Simulation summary

- hexagonal Ru<sub>2</sub>La (space group P6<sub>3</sub>/mmc): r²SCAN optical dielectric constant (real part, 633 nm) -8.2, ε<sub>2</sub> at 633 nm 35
- hexagonal Laves phase Os<sub>2</sub>La: r²SCAN optical dielectric constant (real part, 633 nm) -4.9, ε<sub>2</sub> at 633 nm 34
- tetragonal AgMg<sub>4</sub>Ba<sub>2</sub>Ge<sub>3</sub> (space group P-4m2): r²SCAN optical dielectric constant (real part, 633 nm) 4.1, ε<sub>2</sub> at 633 nm 13
- Ca3Mg2 (space group P4/mbm): r²SCAN optical dielectric constant (real part, 633 nm) -10, ε<sub>2</sub> at 633 nm 3.4
- orthorhombic Pd<sub>4</sub>Ba<sub>3</sub>Si<sub>4</sub> (space group Immm): r²SCAN optical dielectric constant (real part, 633 nm) -5.4, ε<sub>2</sub> at 633 nm 10
- MnFeNi6 (space group P4/mmm): r²SCAN optical dielectric constant (real part, 633 nm) -8.3, ε<sub>2</sub> at 633 nm 32
- AgZr6N4 (space group Cmcm): r²SCAN optical dielectric constant (real part, 633 nm) -4.0, ε<sub>2</sub> at 633 nm 18
- Sc2Zn3Al (space group P63/mmc): r²SCAN optical dielectric constant (real part, 633 nm) -4.7, ε<sub>2</sub> at 633 nm 17
- Zr2CrPd (space group P4/mmm): r²SCAN optical dielectric constant (real part, 633 nm) -0.34, ε<sub>2</sub> at 633 nm 22
- orthorhombic AlZn<sub>2</sub>ZrHf (space group Amm2): r²SCAN optical dielectric constant (real part, 633 nm) -0.72, ε<sub>2</sub> at 633 nm 19
- YMg4Ni (space group Pmma): r²SCAN optical dielectric constant (real part, 633 nm) -11, ε<sub>2</sub> at 633 nm 21
- tetragonal AgTi<sub>2</sub> (space group I4/mmm): r²SCAN optical dielectric constant (real part, 633 nm) -1.1, ε<sub>2</sub> at 633 nm 29
- tetragonal Sc<sub>4</sub>P<sub>2</sub>SeS (space group I-4m2): r²SCAN optical dielectric constant (real part, 633 nm) 4.5, ε<sub>2</sub> at 633 nm 4.1
- trigonal Ca<sub>3</sub>Pd<sub>9</sub>B<sub>2</sub>Bi (space group P-3m1): r²SCAN optical dielectric constant (real part, 633 nm) -4.9, ε<sub>2</sub> at 633 nm 17
- tetragonal Ga<sub>6</sub>HfSc (space group P4/mmm): r²SCAN optical dielectric constant (real part, 633 nm) -2.2, ε<sub>2</sub> at 633 nm 27
- ScTa2Fe3 (space group P4/mmm): r²SCAN optical dielectric constant (real part, 633 nm) 8.0, ε<sub>2</sub> at 633 nm 23